First-principles data

PBE+U gives Cu2CoNiF6 (space group R-3) a lattice constant a of 5.429 angstrom and a cell parameter along the c axis of 13.94 angstrom. PBE gives Pd14Ni6Bi7 (space group R-3) a lattice constant a of 12.12 angstrom and a cell parameter along the c axis of 11.06 angstrom. PBEsol gives CuCo$_6$ (space group No. 166) ((0001)-plane biaxial strain: +1%) a lattice constant a of 2.480 angstrom, a cell parameter along the c axis of 42.14 angstrom, a D$_{calc}$ of 9.260 g cm⁻³, a ⟨d$_{NN}$⟩ of 2.430 angstrom, a shortest Co–X distance (X in the first shell) of 2.414 angstrom and a largest Co–ligand distance in the first coordination shell of 2.527 angstrom. In the lab, Ga2O3 (R-3c) shows a = 4.979, c = 13.429 Å (α (corundum type), 297 K, X-ray diffraction) and a density of 6.44 g/cm³ (α, X-ray density). PBE predicts that α-gallium oxide has a lattice constant a of 5.055 angstrom, a cell parameter along the c axis of 13.62 angstrom, a D$_{calc}$ of 6.197 g cm⁻³, a ⟨d$_{NN}$⟩ of 1.951 angstrom, a shortest Ga–X distance (X in the first shell) of 1.951 angstrom and a largest Ga–ligand distance in the first coordination shell of 2.104 angstrom. r²SCAN gives MoNbTiSi$_6$ (space group No. 3) ((001)-plane biaxial strain: +1.5%) a lattice constant a of 4.779 angstrom, a lattice parameter b of 6.604 angstrom, a cell parameter along the c axis of 4.715 angstrom, a D$_{calc}$ of 5.237 g cm⁻³, a ⟨d$_{NN}$⟩ of 2.565 angstrom and a shortest Ti–X distance (X in the first shell) of 2.592 angstrom. PBE predicts that CdHg$_2$Te$_3$ (space group No. 5) ((001)-plane biaxial strain: +2.4%) has a lattice constant a of 8.126 angstrom, a lattice parameter b of 4.983 angstrom, a cell parameter along the c axis of 10.38 angstrom, a D$_{calc}$ of 7.104 g cm⁻³, a ⟨d$_{NN}$⟩ of 2.746 angstrom and a shortest Hg–X distance (X in the first shell) of 2.722 angstrom. PBE predicts that CoZrHfP (space group No. 11) has a lattice constant a of 5.229 angstrom, a lattice parameter b of 3.619 angstrom, a cell parameter along the c axis of 7.383 angstrom, a D$_{calc}$ of 9.088 g cm⁻³, a ⟨d$_{NN}$⟩ of 2.481 angstrom and a conventional-cell β of 109.9 deg. PBE gives ordered Hf$_{0.6}$Ti$_{0.4}$N (space group No. 12) ((100)-plane biaxial strain: +0.75%) a lattice constant a of 10.38 angstrom, a lattice parameter b of 3.173 angstrom, a cell parameter along the c axis of 7.755 angstrom, a D$_{calc}$ of 10.49 g cm⁻³, a ⟨d$_{NN}$⟩ of 2.188 angstrom and a shortest Hf–X distance (X in the first shell) of 2.215 angstrom.